Simulation summary

r2SCAN+rVV10 gives the reaction BuCCH → C6H9* + H* (by C-H scission, opening one of the surface's Si-O bonds; BuCCH = 1-hexyne) on amorphous SiO₂ with 4.1 OH per 100 Å² of surface (1.45 nm² surface unit cell) (remark: one patch of a glass that a learned potential made; the slab has a lower form) a Bader partial charge on the reacting Si atom in the transition-state structure of 3.31 e, a Bader partial charge on the reacting O atom in the transition-state structure of -1.55 e, a Bader partial charge on the reacting C atom in the transition-state structure of -0.31 e and a Bader partial charge on the reacting H atom in the transition-state structure of 0.45 e.
r2SCAN+rVV10 predicts that the reaction NH2(g) + H* → NH3(g) (abstraction by a radical) at a surface Si atom on H-covered 4H-SiC(0001) (0.98 nm² cell) (remark: charges from the smooth valence density) has a QTAIM charge on the reacting Si atom at the transition state of 2.63 e, a QTAIM charge on the reacting H atom at the transition state of -0.49 e and a QTAIM charge on the reacting N atom at the transition state of -0.88 e.
r2SCAN+rVV10 predicts that the reaction BuCCH → C6H9* + H* (by C-H scission, opening one of the surface's Si-N bonds; BuCCH = 1-hexyne) on amorphous Si3N4 with 4.3 NH2 and 4.3 NH per nm² (1.16 nm² cell) (remark: one patch of a glass that a learned potential made; the slab has a lower form) has a Bader partial charge on the reacting Si atom in the transition-state structure of 3.15 e, a Bader partial charge on the reacting N atom in the transition-state structure of -1.72 e, a Bader partial charge on the reacting C atom in the transition-state structure of -0.09 e and a Bader partial charge on the reacting H atom in the transition-state structure of 0.46 e.